DFT results

polar orthorhombic Hf0.5Zr0.5O2 (space group Pca2₁), (101) epitaxial film, biaxial strain of -1%, alloy modelled by one Hf16Zr16O64 SQS, spatially uniform switching where the spacer layers turn polar and the polar layers turn into spacers by r2SCAN (remark: not checked against measurements) => switching barrier Eb 42.2 meV per formula unit, c-axis spontaneous polarization, half the polarization change on switching 54.2 μC/cm²